r2SCAN+rVV10 predicts that Lu₂HO₂F (#105) has an average volume per atom of 11.8 A^3/atom.